Calculated properties

AlScY2O6 (P-6m2, no. 187), at p = 1.5 GPa by PBEsol => change in volume -0.854 %
Si6CGe5 (P3m1, no. 156), at p = 4 GPa by PBE => change in volume -4.371 %
Ti2CS2 (I4/mmm, no. 139), at p = 2 GPa by PBE+D3(BJ) => change in volume -4.468 %
HfTiO4 (I-4m2), at 5 GPa by PBE => change in volume -2.660 %
CrN (I4/mmm), at 2.5 GPa by PBEsol => change in volume -0.903 %
TiHfCaBaO6 (I-4, no. 82), at p = 10 GPa by LDA => change in volume -4.798 %
Ni4CoSi10 (R-3m, no. 166), at p = 6 GPa by PBEsol => change in volume -3.297 %
Ti2Pb3SiO9 (P4/mmm, no. 123), at p = 2.5 GPa by PBEsol => change in volume -1.238 %
Al12CuAgIr2 (P3m1, no. 156), at p = 5 GPa by r²SCAN => change in volume -4.130 %
LuNbO4 (P-4m2), at 5 GPa by r²SCAN => change in volume -2.504 %
TiLa2PbO6 (R-3, no. 148), at p = 1.5 GPa by PBE => change in volume -1.602 %
La2S2Te (I4/mmm, no. 139), at p = 4 GPa by PBEsol => change in volume -8.034 %
Al2Nb3ZrC2 (P3m1, no. 156), at p = 6 GPa by r²SCAN => change in volume -3.234 %
TiZrBa2O6 (P4/mmm, no. 123), at p = 16 GPa by LDA => change in volume -7.176 %
SnMgPr2O6 (P4/mmm, no. 123), at p = 5 GPa by PBEsol => change in volume -2.785 %
NbHf4 (P-3m1, no. 164), at p = 1 GPa by LDA => change in volume -0.775 %
ZrCaO2I2 (P4mm, no. 99), at p = 2 GPa by PBE+D3(BJ) => change in volume -4.940 %
In2AlGaO6 (R3), at 9 GPa by PBEsol => change in volume -4.619 %
AlBN2 (P-6m2), at 2 GPa by PBE+D3(BJ) => change in volume -6.247 %
InCu3 (P-3m1, no. 164), at p = 4 GPa by LDA => change in volume -2.987 %
BaCuZrO4 (I4mm), at 2 GPa by PBEsol => change in volume -1.340 %
Sr2HfMnO6 (P4/mmm), at 20 GPa by PBEsol (remark: not the ground state) => change in volume -8.841 %
PbRbI2Br (P4/mmm, no. 123), at p = 3 GPa by PBE => change in volume -12.74 %
Al8C3N4 (R-3m), at 5 GPa by PBEsol => change in volume -2.637 %
ordered Sn0.375Ge0.375Si0.25 (P3m1, no. 156), at p = 6 GPa by PBE => change in volume -9.637 %
ordered Rb0.6Na0.4Br (I4/mmm, no. 139), at p = 6 GPa by PBE => change in volume -22.66 %
Bi2Te (P4/nmm, no. 129), at p = 0.5 GPa by PBE+D3(BJ) => change in volume -1.129 %
CoRuSi4 (R-3m, no. 166), at p = 1.5 GPa by r²SCAN => change in volume -0.778 %
WPI (P-6m2), at 8 GPa by PBE+D3(BJ) => change in volume -7.415 %
NiFe4 (R-3m, no. 166), at p = 4.5 GPa by PBE => change in volume -8.793 %
La2Ag2Ti3O10 (I4/mmm), at 5 GPa by LDA => change in volume -2.978 %
Nb5ZrN6 (R32, no. 155), at p = 1.5 GPa by PBEsol => change in volume -0.454 %